PBEsol gives ScAsS in P4/nmm (remark: doubtful) a lowest q = 0 optical phonon frequency ν_opt (minus sign if imaginary) of -123.7 1/cm. rVV10 predicts that Ta2Se in P4/nmm, No. 129 (+3% (001) biaxial strain) has a lowest q = 0 optical phonon frequency ν_opt (minus sign if imaginary) of 44.08 1/cm. PBEsol gives YHfIr2 in P4/mmm, No. 123 a lowest q = 0 optical phonon frequency ν_opt (minus sign if imaginary) of 85.81 1/cm, an ab-plane electron-phonon resistivity at room temperature of 25.69 μΩ·cm, a c-axis resistivity due to electron-phonon scattering at room temperature of 16.50 μΩ·cm, a λ_ep of 0.472 and an electron mean free path (EMFP) at room temperature of 7.556 nm. rigid-ion Morse (force field) gives Ba4Ge3O10 in I4/mmm (+1.5% uniaxial strain along [110]) a lowest q = 0 optical phonon frequency ν_opt (minus sign if imaginary) of 61.87 1/cm. r2SCAN predicts that AgCd2AlTe4 in I-42m, No. 121 (-1.5% (001) biaxial strain) has a lowest q = 0 optical phonon frequency ν_opt (minus sign if imaginary) of 32.48 1/cm. r2SCAN predicts that Ti2Se in P63/mmc, No. 194 (at the lattice parameters of Zr2Se) has a lowest q = 0 optical phonon frequency ν_opt (minus sign if imaginary) of 74.98 1/cm. PBEsol predicts that In4NAs3 in Amm2, No. 38 has a lowest q = 0 optical phonon frequency ν_opt (minus sign if imaginary) of 34.94 1/cm. PBEsol gives Mn2AlB2 MAB phase a lowest q = 0 optical phonon frequency ν_opt (minus sign if imaginary) of 220.9 1/cm. PBEsol gives Cd3Zn2Al in Cmmm a lowest q = 0 optical phonon frequency ν_opt (minus sign if imaginary) of -34.64 1/cm. PBEsol gives InAu2Sb in R-3m, No. 166 (+2.4% [1-100] uniaxial strain) a lowest q = 0 optical phonon frequency ν_opt (minus sign if imaginary) of 73.87 1/cm. r2SCAN predicts that Ba2TlSbO6 in I4/m, No. 87 (at 8 GPa) has a lowest q = 0 optical phonon frequency ν_opt (minus sign if imaginary) of 54.50 1/cm. PBEsol predicts that NiCuPb2 in P-3m1, No. 164 (at the lattice parameters of NiCuSb2) has a lowest q = 0 optical phonon frequency ν_opt (minus sign if imaginary) of 105.3 1/cm.